First-principles data

Calculations on a Cu-for-B substitution in cubic BN (charge +1, spin 3/2, about Td symmetry, nucleus: B with 4 N at 1.55 to 1.56 Å, 5.13 Å from the atom with the most spin, mean of 12 alike) with r2SCAN on HSE06 geometries yield a ¹¹B quadrupolar coupling constant CQ of -0.08 MHz and a spin-up minus spin-down electron count in the atom's Voronoi cell of 0.003 electrons.
Calculations on a defect pair of a N antisite on the O site and a B-for-Si substitution in sinoite (N2OSi2) (charge +1, spin 1/2, about C1 symmetry, nucleus: B with 3 N at 1.47 to 1.48 Å, part of the defect, 3.42 Å from the atom with the most spin) with HSE yield a ¹¹B quadrupolar coupling constant CQ of 3.32 MHz, a η of 0.08 and a spin-up minus spin-down electron count in the atom's Voronoi cell of 0.000 electrons.
Calculations on a defect pair of a B-for-C substitution and an Al-for-Si substitution in 4H-CSi (4H polytype, charge -1, spin 1/2, on the hexagonal site of Si and the quasi-cubic site of C, about Cs symmetry, nucleus: B with 3 Si at 1.91 Å and 1 Al at 2.12 Å, part of the defect and with the most spin) with r2SCAN on HSE06 geometries yield a ¹¹B quadrupolar coupling constant CQ of 2.18 MHz and a spin-up minus spin-down electron count in the atom's Voronoi cell of 0.464 electrons.